Computed values

[PBEsol] rhombohedral VW2N3 (space group R32, #155): resistivity at 300 K = 14 μΩ cm